Ag5ScF8 (space group No. 12)
functional: PBEsol
density: 5.686 g/cm³
mean distance to the nearest neighbour: 2.160 Å
lattice constant a: 9.648 Å
lattice constant b: 7.330 Å
lattice constant c: 6.993 Å
β of the conventional cell: 119.6 °

SrPdF6 (space group Fm-3m)
functional: HSE06
density: 3.209 g/cm³
mean distance to the nearest neighbour: 1.962 Å
lattice constant a: 8.607 Å
mean distance from the Sr site to its 6 nearest neighbours: 2.405 Å

CuPt (space group No. 123)
functional: r²SCAN
density: 15.94 g/cm³
mean distance to the nearest neighbour: 2.637 Å
lattice constant a: 2.752 Å
lattice constant c: 3.559 Å
mean distance from the Cu site to its 12 nearest neighbours: 2.675 Å
experiment: CuPt (hongshiite, R-3m): density 15.75 g/cm³

Cs3Rb2AgSb2 (space group No. 166)
functional: r²SCAN
density: 4.351 g/cm³
mean distance to the nearest neighbour: 3.392 Å
lattice constant a: 6.376 Å
lattice constant c: 29.95 Å
mean distance from the Ag site to its 2 nearest neighbours: 2.690 Å

Rh3P3I4Cl2 (space group No. 8)
functional: r²SCAN+D3(BJ)
density: 5.620 g/cm³
mean distance to the nearest neighbour: 2.384 Å
lattice constant a: 6.293 Å
lattice constant b: 10.92 Å
lattice constant c: 8.438 Å
β of the conventional cell: 93.03 °

H2InI2Br3 (space group No. 1)
functional: r²SCAN+D3(BJ)
density: 3.942 g/cm³
mean distance to the nearest neighbour: 1.992 Å
lattice constant a: 5.720 Å
lattice constant b: 7.130 Å
lattice constant c: 7.358 Å
mean distance from I to its nearest neighbour: 1.868 Å

TiW2CN2 (space group No. 8)
functional: r²SCAN
density: 12.57 g/cm³
mean distance to the nearest neighbour: 2.152 Å
lattice constant a: 7.500 Å
lattice constant b: 2.873 Å
lattice constant c: 5.719 Å
β of the conventional cell: 102.4 °

Cs2RbIrO6 (space group No. 225)
functional: HSE06
density: 5.395 g/cm³
mean distance to the nearest neighbour: 2.222 Å
lattice constant a: 9.234 Å
mean distance from the Rb site to its 6 nearest neighbours: 2.782 Å

HgBe4S5 (space group No. 119)
functional: r²SCAN
density: 4.034 g/cm³
mean distance to the nearest neighbour: 2.162 Å
lattice constant a: 3.532 Å
lattice constant c: 26.19 Å
mean distance from the Be site to its 4 nearest neighbours: 2.126 Å

Na2CdGeSe4 (space group I-42m)
functional: r²SCAN
density: 4.651 g/cm³
mean distance to the nearest neighbour: 2.611 Å
lattice constant a: 7.603 Å
lattice constant c: 6.756 Å
mean distance from the Na site to its 14 nearest neighbours: 3.444 Å

InBi2Te (space group No. 2)
functional: PBEsol
density: 8.500 g/cm³
mean distance to the nearest neighbour: 2.990 Å
lattice constant a: 4.419 Å
lattice constant b: 7.185 Å
lattice constant c: 9.214 Å
mean distance from Bi to its 6 nearest neighbours: 3.257 Å

Ba2PbSiSe6 (space group No. 5)
functional: HSE06
density: 5.120 g/cm³
mean distance to the nearest neighbour: 2.576 Å
lattice constant a: 12.72 Å
lattice constant b: 9.821 Å
lattice constant c: 5.113 Å
β of the conventional cell: 92.63 °

ordered CuIn0.5Ga0.5 (space group No. 123)
functional: r²SCAN
density: 8.442 g/cm³
mean distance to the nearest neighbour: 2.649 Å
lattice constant a: 3.187 Å
lattice constant c: 6.035 Å
mean distance from the Cu site to its 13 nearest neighbours: 2.852 Å

La2CuGeAl6 (space group No. 99)
functional: r²SCAN
density: 4.741 g/cm³
mean distance to the nearest neighbour: 2.682 Å
lattice constant a: 4.270 Å
lattice constant c: 11.06 Å
mean distance from the Ge site to its 5 nearest neighbours: 2.649 Å

YScAs2 (space group No. 166)
functional: r²SCAN
density: 5.207 g/cm³
mean distance to the nearest neighbour: 2.801 Å
lattice constant a: 4.003 Å
lattice constant c: 19.56 Å
mean distance from the As site to its 6 nearest neighbours: 2.829 Å

CdCu3O4 (space group No. 160)
functional: r²SCAN
density: 6.227 g/cm³
mean distance to the nearest neighbour: 1.965 Å
lattice constant a: 3.243 Å
lattice constant c: 32.23 Å
mean distance from the Cu site to its 4 nearest neighbours: 1.951 Å